Calculated properties

With r2SCAN+SOC, we obtain for Ta3Ru2Al (P4/mmm, No. 123) (remark: doubtful: it includes the strain energy of another functional's geometry) a formation energy from the elements of -0.3 eV/atom.
With rVV10, we obtain for a sheet of ThBrCl (P21/m) (1 layer) a formation energy from the elements of -1.8 eV/atom.